Relaxed structures from a DFT study of these cases:
- C on N's site with added H near the interface of pseudomorphic Al0.25Ga0.75N on GaN(0001)
- C on N's site near the interface of pseudomorphic Al0.25Ga0.75N on GaN(0001)

They can include metastable forms and reference structures, such as a clean host or a free molecule. Learned potentials proposed many of the starting structures, and made any amorphous part.

A periodic cell (Al20CGa140N159, charge +1), relaxed in r2SCAN:
320
Lattice="12.7344 0 0 0 11.0283 0 0 0 25.7721" pbc="T T T"
N 0.001 1.839 0.711
N 3.184 1.837 0.666
N 6.367 1.839 0.713
N 9.552 1.837 0.668
N 1.591 4.593 0.711
N 4.777 4.593 0.712
N 7.958 4.593 0.713
N 11.146 4.593 0.712
N 0.001 7.352 0.666
N 3.184 7.354 0.712
N 6.367 7.351 0.668
N 9.552 7.353 0.713
N 1.594 10.108 0.712
N 4.774 10.108 0.712
N 7.961 10.107 0.714
N 11.142 10.108 0.712
Ga 1.597 0.922 1.337
Ga 4.77 0.921 1.336
Ga 7.964 0.921 1.336
Ga 11.138 0.921 1.336
Ga 0 3.675 1.348
Ga 3.184 3.669 1.336
Ga 6.367 3.675 1.348
Ga 9.551 3.669 1.336
Ga 1.586 6.435 1.335
Ga 4.78 6.435 1.337
Ga 7.954 6.435 1.337
Ga 11.148 6.435 1.336
Ga 0 9.184 1.336
Ga 3.184 9.19 1.348
Ga 6.367 9.184 1.336
Ga 9.551 9.189 1.348
N 1.592 0.921 3.294
N 4.771 0.921 3.294
N 7.959 0.921 3.294
N 11.139 0.921 3.293
N 3.182 3.675 3.294
N 6.365 3.677 3.301
N 9.549 3.675 3.293
N 12.733 3.677 3.3
N 1.588 6.435 3.293
N 4.775 6.435 3.294
N 7.955 6.435 3.294
N 11.143 6.435 3.292
N 3.182 9.192 3.301
N 6.365 9.19 3.294
N 9.549 9.192 3.301
N 12.733 9.189 3.293
Ga 3.182 1.839 3.933
Ga 6.365 1.838 3.929
Ga 9.549 1.839 3.933
Ga 12.732 1.838 3.929
Ga 1.591 4.597 3.929
Ga 4.773 4.597 3.929
Ga 7.958 4.597 3.929
Ga 11.14 4.597 3.929
Ga 3.182 7.352 3.929
Ga 6.365 7.354 3.933
Ga 9.549 7.352 3.929
Ga 12.732 7.353 3.932
Ga 1.589 10.111 3.929
Ga 4.774 10.111 3.929
Ga 7.956 10.111 3.929
Ga 11.141 10.111 3.929
N 3.18 1.841 5.889
N 6.363 1.841 5.888
N 9.546 1.841 5.888
N 12.73 1.84 5.886
N 1.589 4.598 5.886
N 4.772 4.598 5.888
N 7.955 4.598 5.887
N 11.138 4.598 5.885
N 3.18 7.355 5.886
N 6.364 7.356 5.889
N 9.547 7.354 5.885
N 12.731 7.355 5.887
N 1.588 10.112 5.887
N 4.772 10.113 5.887
N 7.955 10.113 5.887
N 11.139 10.112 5.885
Ga 1.586 0.921 6.521
Ga 4.771 0.922 6.521
Ga 7.954 0.921 6.522
Ga 11.138 0.921 6.521
Ga 3.179 3.68 6.521
Ga 6.364 3.679 6.521
Ga 9.546 3.679 6.522
Ga 12.729 3.679 6.52
Ga 1.588 6.437 6.521
Ga 4.771 6.437 6.522
Ga 7.956 6.436 6.522
Ga 11.138 6.436 6.521
Ga 3.18 9.193 6.521
Ga 6.363 9.194 6.522
Ga 9.546 9.193 6.521
Ga 12.729 9.193 6.521
N 1.585 0.923 8.479
N 4.769 0.924 8.481
N 7.951 0.923 8.479
N 11.135 0.923 8.476
N 3.178 3.681 8.48
N 6.362 3.68 8.482
N 9.545 3.68 8.477
N 12.728 3.681 8.478
N 1.587 6.438 8.476
N 4.77 6.438 8.478
N 7.954 6.437 8.478
N 11.137 6.437 8.476
N 3.179 9.195 8.48
N 6.361 9.195 8.479
N 9.544 9.194 8.478
N 12.728 9.194 8.476
Ga 3.176 1.843 9.108
Ga 6.361 1.841 9.114
Ga 9.544 1.843 9.112
Ga 12.725 1.842 9.109
Ga 1.585 4.602 9.11
Ga 4.77 4.602 9.112
Ga 7.955 4.6 9.116
Ga 11.135 4.6 9.114
Ga 3.178 7.355 9.114
Ga 6.363 7.357 9.113
Ga 9.546 7.355 9.114
Ga 12.727 7.356 9.111
Ga 1.584 10.111 9.11
Ga 4.771 10.114 9.114
Ga 7.953 10.114 9.116
Ga 11.137 10.113 9.113
N 3.174 1.844 11.071
N 6.358 1.84 11.077
N 9.541 1.842 11.065
N 12.723 1.841 11.066
N 1.585 4.604 11.068
N 4.769 4.603 11.071
N 7.954 4.6 11.072
N 11.133 4.6 11.069
N 3.178 7.356 11.071
N 6.362 7.359 11.066
N 9.544 7.353 11.069
N 12.727 7.356 11.063
N 1.583 10.111 11.068
N 4.771 10.118 11.076
N 7.95 10.115 11.071
N 11.137 10.114 11.068
Ga 1.575 0.92 11.692
Ga 4.764 0.925 11.703
Ga 7.954 0.923 11.713
Ga 11.129 0.922 11.707
Ga 3.175 3.689 11.694
Ga 6.362 3.682 11.703
Ga 9.544 3.678 11.711
Ga 12.726 3.681 11.698
Ga 1.583 6.442 11.709
Ga 4.772 6.443 11.711
Ga 7.952 6.439 11.711
Ga 11.137 6.437 11.709
Ga 3.176 9.195 11.701
Ga 6.363 9.194 11.713
Ga 9.544 9.193 11.698
Ga 12.724 9.19 11.707
N 12.729 3.679 13.646
N 3.179 9.198 13.649
N 9.543 9.191 13.645
N 1.599 0.934 13.654
N 4.729 0.946 13.683
N 7.979 0.94 13.67
N 11.098 0.937 13.664
N 9.544 3.642 13.669
N 3.175 3.66 13.659
N 6.36 3.679 13.651
N 1.555 6.461 13.666
N 4.803 6.46 13.668
N 7.923 6.453 13.668
N 11.167 6.452 13.667
N 6.361 9.162 13.67
N 12.724 9.156 13.664
Al 3.145 1.855 14.226
Ga 6.362 1.843 14.301
Al 9.541 1.84 14.274
Ga 12.714 1.841 14.286
Ga 1.58 4.609 14.289
Ga 4.775 4.607 14.29
Ga 7.956 4.599 14.29
Ga 11.135 4.598 14.287
Ga 3.179 7.357 14.288
Al 6.366 7.358 14.276
Ga 9.546 7.354 14.287
Al 12.725 7.355 14.272
Ga 1.579 10.104 14.286
Ga 4.77 10.111 14.301
Ga 7.955 10.112 14.291
Ga 11.133 10.11 14.285
C 3.196 1.835 16.248
N 9.552 1.837 16.166
N 12.711 1.867 16.24
N 1.554 4.603 16.243
N 4.827 4.612 16.243
N 7.934 4.576 16.244
N 11.174 4.573 16.242
N 12.724 7.348 16.164
N 3.185 7.391 16.243
N 6.38 7.355 16.167
N 9.552 7.384 16.243
N 1.601 10.059 16.241
N 7.996 10.091 16.245
N 11.105 10.088 16.241
N 6.395 1.871 16.252
N 4.764 10.07 16.252
Ga 1.574 0.892 16.818
Ga 11.125 0.916 16.847
Al 0.005 3.673 16.838
Ga 3.199 3.703 16.825
Al 6.372 3.677 16.845
Ga 9.553 3.665 16.848
Ga 7.957 6.433 16.849
Ga 11.146 6.429 16.847
Ga 1.582 6.451 16.846
Ga 4.791 6.456 16.849
Al 3.185 9.191 16.843
Al 9.55 9.184 16.845
Ga 12.719 9.169 16.847
Ga 4.787 0.913 16.867
Ga 7.976 0.919 16.854
Ga 6.38 9.177 16.854
N 0.004 3.674 18.733
N 6.373 3.672 18.739
N 3.189 9.188 18.738
N 9.555 9.186 18.737
N 1.624 0.929 18.805
N 4.771 0.922 18.839
N 8.004 0.933 18.811
N 11.114 0.933 18.805
N 3.191 3.648 18.812
N 9.556 3.633 18.805
N 7.932 6.447 18.806
N 11.178 6.448 18.804
N 1.561 6.454 18.804
N 4.815 6.455 18.807
N 0 9.147 18.805
N 6.378 9.145 18.811
Ga -0.001 1.845 19.403
Al 3.195 1.833 19.383
Ga 6.386 1.843 19.419
Al 9.557 1.836 19.412
Ga 1.585 4.595 19.404
Ga 4.794 4.596 19.409
Ga 7.961 4.589 19.411
Ga 11.15 4.59 19.408
Al 0 7.348 19.409
Al 6.376 7.348 19.413
Ga 3.188 7.355 19.41
Ga 9.555 7.355 19.411
Ga 1.6 10.094 19.406
Ga 4.782 10.092 19.418
Ga 7.972 10.102 19.415
Ga 11.139 10.102 19.411
N 3.189 1.835 21.287
N 9.558 1.835 21.301
N 0.004 7.349 21.299
N 6.373 7.348 21.302
N 0.007 1.871 21.363
N 6.376 1.874 21.376
N 1.564 4.573 21.364
N 4.813 4.574 21.368
N 7.932 4.573 21.369
N 11.18 4.573 21.366
N 3.187 7.387 21.368
N 9.555 7.386 21.369
N 1.629 10.088 21.366
N 4.748 10.084 21.376
N 7.997 10.087 21.372
N 11.114 10.087 21.369
Ga 1.605 0.92 21.967
Ga 4.774 0.92 21.968
Ga 7.973 0.918 21.976
Ga 11.14 0.918 21.971
Al 0.003 3.673 21.968
Ga 3.188 3.664 21.967
Al 6.374 3.674 21.975
Ga 9.555 3.666 21.973
Ga 1.589 6.435 21.971
Ga 4.786 6.436 21.973
Ga 7.958 6.433 21.974
Ga 11.152 6.433 21.972
Ga 0.002 9.179 21.971
Al 3.187 9.185 21.973
Ga 6.374 9.178 21.976
Al 9.554 9.186 21.975
N 1.63 0.937 23.925
N 4.743 0.937 23.927
N 7.997 0.937 23.932
N 11.112 0.937 23.928
N 3.186 3.633 23.925
N 9.553 3.634 23.929
N 0.003 3.673 23.863
N 6.369 3.675 23.868
N 1.56 6.45 23.927
N 4.812 6.451 23.929
N 7.927 6.451 23.93
N 11.18 6.45 23.929
N 0.003 9.148 23.928
N 6.37 9.148 23.932
N 3.185 9.188 23.866
N 9.554 9.188 23.867
Ga 0.003 1.84 24.53
Al 3.186 1.836 24.538
Ga 6.369 1.84 24.531
Al 9.553 1.837 24.54
Ga 1.591 4.59 24.529
Ga 4.781 4.59 24.531
Ga 7.958 4.591 24.532
Ga 11.148 4.591 24.53
Al 0.002 7.349 24.539
Al 6.37 7.349 24.541
Ga 3.185 7.353 24.531
Ga 9.553 7.354 24.532
Ga 1.598 10.105 24.531
Ga 4.774 10.105 24.53
Ga 7.966 10.105 24.533
Ga 11.141 10.105 24.531

A periodic cell (Al20CGa140N159, charge +3), relaxed in r2SCAN:
320
Lattice="12.7344 0 0 0 11.0283 0 0 0 25.7721" pbc="T T T"
N 0.001 1.84 0.713
N 3.184 1.838 0.669
N 6.367 1.84 0.714
N 9.552 1.837 0.669
N 1.591 4.594 0.713
N 4.777 4.594 0.713
N 7.958 4.594 0.714
N 11.145 4.594 0.713
N 0.001 7.352 0.668
N 3.184 7.354 0.714
N 6.368 7.352 0.669
N 9.552 7.354 0.713
N 1.594 10.109 0.713
N 4.774 10.108 0.714
N 7.961 10.108 0.714
N 11.142 10.108 0.713
Ga 1.599 0.922 1.336
Ga 4.772 0.922 1.336
Ga 7.966 0.921 1.336
Ga 11.139 0.921 1.336
Ga 0.002 3.675 1.347
Ga 3.185 3.67 1.336
Ga 6.369 3.676 1.347
Ga 9.552 3.669 1.335
Ga 1.588 6.436 1.335
Ga 4.782 6.436 1.336
Ga 7.956 6.435 1.336
Ga 11.149 6.436 1.335
Ga 0.001 9.184 1.335
Ga 3.185 9.19 1.347
Ga 6.369 9.184 1.336
Ga 9.552 9.189 1.347
N 1.592 0.921 3.294
N 4.771 0.921 3.294
N 7.958 0.921 3.294
N 11.139 0.921 3.293
N 3.182 3.675 3.294
N 6.365 3.677 3.301
N 9.549 3.675 3.293
N 12.732 3.677 3.3
N 1.588 6.435 3.293
N 4.775 6.435 3.294
N 7.955 6.435 3.293
N 11.142 6.435 3.293
N 3.181 9.191 3.301
N 6.365 9.189 3.294
N 9.549 9.191 3.3
N 12.732 9.189 3.293
Ga 3.18 1.839 3.934
Ga 6.363 1.838 3.93
Ga 9.547 1.839 3.934
Ga 12.73 1.838 3.93
Ga 1.589 4.596 3.93
Ga 4.771 4.596 3.93
Ga 7.956 4.597 3.93
Ga 11.138 4.596 3.93
Ga 3.18 7.352 3.93
Ga 6.364 7.353 3.934
Ga 9.547 7.352 3.93
Ga 12.73 7.353 3.933
Ga 1.587 10.11 3.931
Ga 4.773 10.111 3.931
Ga 7.954 10.111 3.93
Ga 11.139 10.111 3.93
N 3.181 1.84 5.889
N 6.365 1.839 5.887
N 9.548 1.839 5.887
N 12.732 1.839 5.886
N 1.59 4.597 5.886
N 4.773 4.597 5.887
N 7.957 4.596 5.886
N 11.14 4.596 5.885
N 3.182 7.353 5.886
N 6.365 7.354 5.888
N 9.549 7.353 5.885
N 12.732 7.353 5.887
N 1.589 10.111 5.886
N 4.774 10.111 5.887
N 7.957 10.111 5.886
N 11.14 10.111 5.885
Ga 1.59 0.919 6.523
Ga 4.775 0.919 6.523
Ga 7.958 0.919 6.524
Ga 11.141 0.919 6.523
Ga 3.183 3.678 6.523
Ga 6.367 3.677 6.523
Ga 9.55 3.678 6.525
Ga 12.733 3.677 6.522
Ga 1.591 6.434 6.524
Ga 4.775 6.434 6.524
Ga 7.959 6.434 6.525
Ga 11.141 6.434 6.524
Ga 3.183 9.191 6.523
Ga 6.367 9.191 6.524
Ga 9.55 9.191 6.524
Ga 12.733 9.191 6.523
N 1.587 0.92 8.479
N 4.771 0.921 8.48
N 7.954 0.921 8.478
N 11.137 0.92 8.476
N 3.18 3.679 8.48
N 6.363 3.678 8.48
N 9.546 3.678 8.477
N 12.73 3.679 8.479
N 1.588 6.435 8.478
N 4.771 6.435 8.478
N 7.955 6.435 8.477
N 11.138 6.435 8.476
N 3.18 9.192 8.479
N 6.363 9.193 8.478
N 9.546 9.192 8.478
N 12.729 9.191 8.476
Ga 3.177 1.839 9.109
Ga 6.363 1.839 9.115
Ga 9.545 1.84 9.115
Ga 12.725 1.839 9.112
Ga 1.585 4.598 9.114
Ga 4.771 4.598 9.114
Ga 7.956 4.598 9.118
Ga 11.135 4.598 9.117
Ga 3.178 7.353 9.118
Ga 6.363 7.354 9.116
Ga 9.545 7.353 9.117
Ga 12.728 7.353 9.115
Ga 1.584 10.108 9.112
Ga 4.771 10.11 9.115
Ga 7.953 10.111 9.118
Ga 11.137 10.111 9.116
N 3.178 1.84 11.069
N 6.363 1.838 11.073
N 9.545 1.84 11.065
N 12.726 1.839 11.067
N 1.589 4.599 11.071
N 4.771 4.599 11.072
N 7.957 4.598 11.072
N 11.136 4.597 11.07
N 3.18 7.352 11.072
N 6.364 7.354 11.066
N 9.547 7.351 11.069
N 12.73 7.352 11.064
N 1.584 10.107 11.067
N 4.773 10.112 11.073
N 7.953 10.112 11.07
N 11.14 10.111 11.069
Ga 1.579 0.915 11.692
Ga 4.772 0.92 11.699
Ga 7.959 0.92 11.713
Ga 11.133 0.919 11.71
Ga 3.18 3.682 11.697
Ga 6.366 3.679 11.704
Ga 9.548 3.676 11.713
Ga 12.729 3.678 11.701
Ga 1.586 6.438 11.713
Ga 4.775 6.439 11.713
Ga 7.956 6.436 11.713
Ga 11.14 6.434 11.712
Ga 3.179 9.191 11.702
Ga 6.367 9.189 11.713
Ga 9.547 9.19 11.701
Ga 12.727 9.187 11.71
N 12.732 3.676 13.649
N 3.179 9.194 13.649
N 9.544 9.19 13.645
N 1.601 0.929 13.652
N 4.741 0.938 13.67
N 7.983 0.938 13.669
N 11.102 0.935 13.666
N 9.546 3.641 13.669
N 3.178 3.651 13.664
N 6.362 3.678 13.651
N 11.167 6.449 13.668
N 1.557 6.455 13.669
N 4.802 6.455 13.67
N 7.924 6.452 13.669
N 6.363 9.158 13.67
N 12.725 9.152 13.666
Al 3.158 1.836 14.219
Ga 6.366 1.841 14.294
Al 9.544 1.84 14.274
Ga 12.718 1.837 14.286
Ga 1.584 4.601 14.291
Ga 4.775 4.603 14.293
Ga 7.958 4.598 14.29
Ga 11.137 4.596 14.289
Ga 3.179 7.354 14.29
Al 6.366 7.354 14.276
Ga 9.546 7.352 14.289
Al 12.725 7.35 14.274
Ga 1.578 10.101 14.287
Ga 4.772 10.107 14.293
Ga 7.956 10.11 14.289
Ga 11.134 10.108 14.286
C 3.182 1.843 16.235
N 9.551 1.839 16.167
N 6.393 1.875 16.247
N 12.71 1.867 16.241
N 1.56 4.594 16.245
N 4.826 4.612 16.246
N 7.936 4.58 16.244
N 11.176 4.573 16.243
N 12.726 7.344 16.167
N 3.185 7.392 16.245
N 6.376 7.36 16.169
N 9.552 7.385 16.243
N 1.599 10.063 16.242
N 4.756 10.083 16.248
N 7.993 10.093 16.244
N 11.105 10.087 16.242
Ga 1.572 0.894 16.831
Al 0.005 3.672 16.845
Al 6.376 3.684 16.848
Al 3.18 9.193 16.846
Al 9.55 9.184 16.847
Ga 4.804 0.918 16.864
Ga 7.98 0.919 16.856
Ga 11.126 0.914 16.851
Ga 3.209 3.703 16.851
Ga 9.556 3.668 16.851
Ga 1.585 6.45 16.852
Ga 7.958 6.436 16.852
Ga 11.146 6.429 16.851
Ga 4.791 6.458 16.855
Ga 6.382 9.181 16.856
Ga 12.719 9.168 16.851
N 0.002 3.676 18.738
N 6.37 3.678 18.741
N 3.184 9.191 18.739
N 9.55 9.189 18.738
N 1.618 0.931 18.813
N 4.762 0.931 18.828
N 7.997 0.938 18.809
N 11.109 0.936 18.806
N 9.553 3.637 18.806
N 3.189 3.657 18.824
N 1.559 6.457 18.806
N 4.812 6.459 18.809
N 7.928 6.452 18.807
N 11.174 6.45 18.806
N 12.73 9.149 18.806
N 6.371 9.152 18.809
Al 3.185 1.84 19.391
Al 9.553 1.84 19.413
Ga 12.727 1.847 19.409
Ga 6.381 1.851 19.42
Ga 1.58 4.599 19.413
Ga 4.792 4.602 19.418
Ga 7.959 4.594 19.413
Ga 11.147 4.593 19.411
Ga 3.184 7.357 19.414
Al 6.372 7.352 19.415
Ga 9.551 7.358 19.413
Al 12.73 7.35 19.412
Ga 1.594 10.096 19.411
Ga 4.773 10.095 19.418
Ga 7.967 10.106 19.416
Ga 11.134 10.105 19.413
N 3.185 1.838 21.292
N 9.554 1.837 21.302
N 0.001 7.351 21.301
N 6.37 7.353 21.303
N 0.003 1.874 21.368
N 6.371 1.876 21.375
N 1.561 4.576 21.37
N 4.812 4.578 21.374
N 7.93 4.576 21.37
N 11.177 4.575 21.369
N 3.185 7.389 21.37
N 9.553 7.389 21.37
N 1.625 10.091 21.369
N 4.745 10.09 21.373
N 7.994 10.09 21.372
N 11.111 10.089 21.37
Ga 1.601 0.922 21.97
Ga 4.771 0.923 21.971
Ga 7.97 0.92 21.976
Ga 11.137 0.92 21.972
Al 0 3.676 21.971
Ga 3.187 3.669 21.97
Al 6.372 3.678 21.976
Ga 9.553 3.668 21.973
Ga 1.587 6.438 21.973
Ga 4.784 6.439 21.975
Ga 7.956 6.436 21.974
Ga 11.149 6.435 21.973
Al 3.185 9.188 21.973
Ga 6.372 9.182 21.975
Al 9.552 9.188 21.974
Ga 12.733 9.181 21.972
N 1.627 0.939 23.928
N 4.741 0.939 23.929
N 7.993 0.939 23.932
N 11.11 0.939 23.93
N 3.184 3.635 23.928
N 9.551 3.636 23.931
N 0.001 3.675 23.867
N 6.367 3.676 23.87
N 1.558 6.452 23.93
N 4.809 6.453 23.932
N 7.925 6.453 23.931
N 11.177 6.452 23.93
N 0.001 9.15 23.93
N 3.183 9.19 23.869
N 6.367 9.151 23.932
N 9.551 9.19 23.869
Ga 0 1.841 24.529
Al 3.183 1.838 24.538
Ga 6.367 1.842 24.53
Al 9.551 1.839 24.538
Ga 1.588 4.592 24.529
Ga 4.779 4.592 24.529
Ga 7.956 4.593 24.53
Ga 11.145 4.593 24.529
Al -0.001 7.351 24.538
Ga 3.183 7.354 24.53
Al 6.367 7.351 24.539
Ga 9.55 7.355 24.53
Ga 1.595 10.107 24.53
Ga 4.771 10.107 24.53
Ga 7.963 10.107 24.53
Ga 11.139 10.107 24.529

A periodic cell (Al20CGa140N159, charge +3), relaxed in r2SCAN:
320
Lattice="12.7344 0 0 0 11.0283 0 0 0 25.7721" pbc="T T T"
N 3.176 1.835 0.681
N 6.359 1.837 0.724
N 9.543 1.835 0.68
N 12.729 1.836 0.727
N 1.585 4.59 0.727
N 4.769 4.59 0.724
N 7.95 4.591 0.722
N 11.138 4.59 0.726
N 6.36 7.349 0.676
N 12.728 7.349 0.681
N 3.177 7.352 0.726
N 9.544 7.35 0.723
N 1.587 10.106 0.726
N 4.766 10.107 0.725
N 7.953 10.105 0.724
N 11.134 10.105 0.727
Ga 4.763 0.92 1.349
Ga 7.958 0.919 1.346
Ga 11.131 0.919 1.348
Ga 9.544 3.667 1.345
Ga 1.58 6.433 1.347
Ga 4.775 6.434 1.345
Ga 7.947 6.434 1.345
Ga 11.141 6.433 1.346
Ga 6.361 9.181 1.345
Ga 12.729 9.181 1.349
Ga 1.591 0.919 1.351
Ga 3.178 3.667 1.35
Ga 6.361 3.674 1.358
Ga 12.728 3.672 1.361
Ga 3.177 9.188 1.36
Ga 9.544 9.187 1.357
N 1.596 0.922 3.31
N 4.774 0.923 3.306
N 7.963 0.922 3.3
N 11.144 0.922 3.305
N 0.001 3.676 3.314
N 3.185 3.674 3.307
N 6.369 3.678 3.309
N 9.552 3.676 3.299
N 1.59 6.435 3.302
N 4.779 6.436 3.3
N 7.959 6.436 3.299
N 11.145 6.436 3.301
N 0.003 9.19 3.306
N 3.183 9.193 3.313
N 6.368 9.19 3.3
N 9.552 9.191 3.307
Ga 0.003 1.838 3.934
Ga 3.186 1.84 3.938
Ga 6.372 1.84 3.927
Ga 9.553 1.842 3.929
Ga 1.594 4.599 3.929
Ga 4.778 4.599 3.927
Ga 7.964 4.599 3.926
Ga 11.142 4.599 3.927
Ga 0 7.353 3.932
Ga 3.185 7.352 3.925
Ga 6.371 7.354 3.929
Ga 9.553 7.353 3.929
Ga 1.592 10.113 3.934
Ga 4.78 10.111 3.927
Ga 7.961 10.111 3.926
Ga 11.143 10.111 3.927
N 0.013 1.842 5.905
N 3.194 1.845 5.91
N 6.381 1.844 5.889
N 9.562 1.846 5.888
N 1.601 4.605 5.893
N 4.786 4.604 5.889
N 7.973 4.603 5.885
N 11.15 4.603 5.888
N 0.007 7.357 5.892
N 3.192 7.357 5.886
N 6.379 7.358 5.887
N 9.561 7.358 5.889
N 1.599 10.119 5.905
N 4.787 10.115 5.891
N 7.971 10.115 5.886
N 11.15 10.114 5.889
Ga 1.603 0.927 6.518
Ga 4.796 0.922 6.504
Ga 7.975 0.923 6.505
Ga 11.146 0.921 6.504
Ga 0.005 3.69 6.502
Ga 3.195 3.693 6.505
Ga 6.383 3.686 6.5
Ga 9.561 3.683 6.511
Ga 1.6 6.445 6.51
Ga 4.787 6.446 6.505
Ga 7.971 6.439 6.51
Ga 11.149 6.439 6.514
Ga 0.001 9.193 6.506
Ga 3.198 9.192 6.5
Ga 6.383 9.195 6.506
Ga 9.559 9.194 6.512
N 1.616 0.933 8.535
N 4.808 0.925 8.481
N 7.988 0.924 8.468
N 11.154 0.922 8.474
N 0.01 3.695 8.473
N 3.204 3.704 8.483
N 6.393 3.691 8.464
N 9.57 3.684 8.477
N 7.977 6.443 8.473
N 11.155 6.442 8.48
N 1.604 6.451 8.476
N 4.793 6.456 8.469
N 0.005 9.195 8.476
N 3.203 9.193 8.471
N 6.389 9.2 8.469
N 9.568 9.198 8.479
Ga 3.244 1.874 9.046
Ga 9.568 1.85 9.096
Ga 6.413 1.857 9.072
Ga 12.715 1.868 9.053
Ga 1.597 4.619 9.083
Ga 4.815 4.625 9.073
Ga 7.984 4.61 9.095
Ga 11.15 4.611 9.104
Ga 0.007 7.358 9.101
Ga 3.201 7.356 9.098
Ga 6.391 7.364 9.09
Ga 9.564 7.361 9.101
Ga 1.605 10.078 9.052
Ga 4.8 10.104 9.08
Ga 7.978 10.118 9.095
Ga 11.152 10.116 9.103
N 6.427 1.862 11.034
N 4.823 4.636 11.035
N 4.796 10.099 11.048
N 9.591 1.849 11.063
N 0.011 1.855 11.071
N 3.247 1.877 11.11
N 1.593 4.624 11.053
N 7.994 4.609 11.062
N 11.167 4.603 11.075
N 0.012 7.373 11.069
N 3.196 7.369 11.072
N 6.396 7.367 11.054
N 9.57 7.36 11.067
N 1.605 10.108 11.072
N 7.979 10.122 11.063
N 11.162 10.123 11.074
Ga 1.627 0.939 11.274
Ga 4.881 0.897 11.609
Ga 3.215 3.78 11.611
Ga 8.005 0.927 11.681
Ga 11.156 0.918 11.705
Ga 0.018 3.695 11.693
Ga 6.403 3.697 11.665
Ga 9.574 3.684 11.698
Ga 7.98 6.443 11.693
Ga 11.154 6.442 11.695
Ga 1.597 6.462 11.695
Ga 4.806 6.469 11.68
Ga 3.206 9.201 11.689
Ga 6.4 9.192 11.687
Ga 9.564 9.194 11.687
Ga 12.732 9.198 11.706
N 4.895 0.924 13.571
N 8.041 0.934 13.65
N 6.391 3.692 13.629
N 3.247 3.783 13.575
N 9.56 9.189 13.643
N 11.147 0.929 13.677
N 0.037 3.647 13.656
N 9.573 3.64 13.667
N 11.18 6.446 13.662
N 1.564 6.466 13.669
N 4.823 6.506 13.651
N 7.938 6.458 13.661
N 0.002 9.17 13.678
N 3.17 9.239 13.653
N 6.378 9.169 13.659
Al 3.477 2.01 13.888
Ga 6.457 1.856 14.247
Ga 4.836 4.67 14.247
N 1.919 1.104 14.344
Al 9.565 1.843 14.272
Ga 1.61 4.61 14.258
Ga 7.986 4.609 14.277
Ga 11.147 4.602 14.29
Al 12.723 7.34 14.274
Ga 3.191 7.36 14.279
Al 6.39 7.374 14.257
Ga 9.555 7.351 14.284
Ga 4.795 10.121 14.252
Ga 7.972 10.111 14.274
Ga 11.129 10.101 14.311
Ga 12.627 1.888 14.414
Ga 1.57 9.983 14.412
C 2.537 1.458 15.507
N 9.508 1.832 16.163
N 6.345 1.874 16.211
N 1.533 4.541 16.22
N 4.801 4.576 16.212
N 7.91 4.568 16.234
N 11.154 4.56 16.243
N 6.356 7.346 16.155
N 12.694 7.31 16.165
N 3.167 7.371 16.239
N 9.53 7.373 16.24
N 4.695 10.084 16.216
N 7.961 10.086 16.236
N 12.6 1.858 16.327
N 1.536 9.974 16.325
N 11.071 10.07 16.259
Al 6.362 3.675 16.85
Ga 4.969 0.787 16.913
Ga 7.969 0.905 16.863
Ga 11.036 0.887 16.909
Ga 9.528 3.66 16.862
Al 12.684 3.661 16.892
Ga 3.172 3.927 16.918
Ga 7.943 6.422 16.858
Ga 11.109 6.408 16.867
Ga 1.546 6.455 16.86
Ga 4.783 6.467 16.86
Ga 12.643 9.109 16.908
Al 3.143 9.158 16.887
Ga 6.37 9.151 16.856
Al 9.514 9.166 16.859
Ga 1.386 0.797 16.96
N 6.343 3.663 18.728
N 9.514 9.175 18.742
N 1.576 0.909 18.844
N 4.704 0.928 18.777
N 7.954 0.927 18.805
N 11.063 0.913 18.842
N 3.16 3.615 18.779
N 9.524 3.621 18.808
N 12.707 3.662 18.761
N 1.534 6.431 18.803
N 4.784 6.434 18.801
N 7.899 6.44 18.803
N 11.146 6.433 18.812
N 6.332 9.143 18.798
N 12.689 9.123 18.841
N 3.156 9.169 18.757
Al 3.141 1.815 19.416
Al 9.514 1.828 19.444
Ga 6.354 1.851 19.442
Ga 1.538 4.582 19.45
Ga 4.783 4.583 19.441
Ga 7.936 4.585 19.429
Ga 11.112 4.581 19.443
Ga 3.159 7.334 19.441
Al 6.347 7.339 19.426
Ga 9.523 7.345 19.434
Al 12.699 7.325 19.444
Ga 4.737 10.069 19.447
Ga 7.937 10.092 19.435
Ga 12.678 1.835 19.46
Ga 1.559 10.062 19.46
Ga 11.093 10.082 19.457
N 3.161 1.827 21.287
N 9.522 1.828 21.317
N 6.344 7.343 21.302
N 12.715 7.332 21.317
N 6.339 1.865 21.372
N 12.708 1.864 21.392
N 1.542 4.561 21.379
N 4.785 4.563 21.371
N 7.902 4.565 21.372
N 11.152 4.563 21.383
N 3.163 7.376 21.378
N 9.529 7.378 21.378
N 1.601 10.074 21.39
N 4.719 10.083 21.376
N 7.967 10.08 21.375
N 11.084 10.076 21.393
Ga 1.576 0.91 21.998
Ga 4.743 0.915 21.997
Ga 7.942 0.91 22
Ga 11.107 0.909 22.006
Ga 3.164 3.653 21.998
Al 6.349 3.667 21.995
Ga 9.527 3.658 22
Al 12.71 3.665 22.002
Ga 1.565 6.425 22.005
Ga 4.764 6.428 21.997
Ga 7.931 6.427 21.993
Ga 11.125 6.424 22.001
Al 3.162 9.176 22
Ga 6.348 9.171 21.997
Al 9.526 9.176 22
Ga 12.708 9.165 22.006
N 1.614 0.932 23.94
N 4.724 0.932 23.938
N 7.976 0.932 23.941
N 11.092 0.931 23.947
N 3.17 3.626 23.938
N 9.535 3.629 23.943
N 6.351 3.668 23.875
N 12.721 3.669 23.882
N 1.544 6.444 23.945
N 4.796 6.444 23.939
N 7.908 6.445 23.937
N 11.162 6.446 23.944
N 6.35 9.143 23.939
N 12.719 9.141 23.947
N 3.17 9.182 23.88
N 9.533 9.182 23.881
Ga 7.94 4.587 24.55
Al 3.169 1.83 24.561
Ga 6.352 1.836 24.551
Al 9.535 1.832 24.56
Ga 12.72 1.835 24.552
Ga 1.574 4.584 24.554
Ga 4.766 4.585 24.551
Ga 11.132 4.586 24.553
Ga 3.171 7.349 24.553
Al 6.354 7.345 24.556
Ga 9.535 7.349 24.55
Al 12.72 7.344 24.562
Ga 1.582 10.1 24.552
Ga 4.757 10.1 24.552
Ga 7.947 10.1 24.552
Ga 11.123 10.098 24.554
